compound, space group, case, functional, result
AgCuHgGeS4, "I-4, no. 82", "phosphorus atom occupying a sulfur lattice site (P_S), substitution level 1/16", r²SCAN, unit-cell edge length a 5.622 Å; c 10.85 Å; ⟨d⟩ from the doped site to its 4 NNs 2.347 Å; relative variation of the volume per atom 0.013 %
Ti4WC4N, "R-3m, no. 166", -, r²SCAN, unit-cell edge length a 3.046 Å; c 37.43 Å
(010)-oriented Hf2NbVN4 surface, "Cm, no. 8", 4.7 Å thick film, rMS-RPBEl, work function φ 3.28 eV
Ca2Pd2Cu, "C2/m, no. 12", -, r²SCAN, electronic density of states near the Fermi level (within about 0.4 eV) 0.337 states/eV per atom